DFT results

[rVV10] PtNb₂Se₆ (C2/m, No. 12), 2D sheet, layer count 1: workfunction = 5.22 eV